{"formula": "InAl5Sb6", "sg": "Pm", "case": "-0.5% biaxial strain in the (001) plane", "xc": "PBEsol", "volume [Å³ per atom]": 30}
{"formula": "orthorhombic ordered Li₀.₅Na₀.₅TaSe₃", "sg": "Amm2, orthorhombic", "xc": "r2SCAN", "volume [Å³ per atom]": 34}